Calculated properties

At the HSE06@PBE level, W3MoSe8 [Pmm2] shows a calculated E_gap of 1.23 eV.

At the HSE06@PBE level, Cs6OBr4 [R-3c] (on the lattice of Cs6OCl4) shows a calculated E_gap of 3.32 eV.

At the DFT-HSE06 level, a freestanding sheet of Hf2TiSnS8 (+3.2% biaxial strain in its plane) shows a calculated E_gap of 1.59 eV.

According to DFT (LDA), MgGeZnO3 [P3m1] (on the lattice of MgCdZnO3) has a calculated E_gap of 0.97 eV.

According to DFT-PBEsol, Rb3Sb2Cl9 [P321] has a calculated E_gap of 2.23 eV.

According to DFT-PBEsol, a freestanding sheet of CoSb2Te4 (+1.5% biaxial strain in its plane) has a calculated E_gap of 0.00 eV.

According to LAK, CaIn [Pm-3m] (+2% uniaxial strain along [111]) has a calculated E_gap of 0.00 eV.

At the DFT-PBEsol level, Na3GaF6 [Fm-3m] (on the lattice of Na3InF6) shows a calculated E_gap of 4.94 eV.